WC gives Ag_Sn (10-fold site) in hexagonal intermetallic Pt2Sn3 [P63/mmc] (16.7% Ag) a D(E) averaged from about 0.4 eV below to about 0.4 eV above EF of 0.352 states/eV per atom.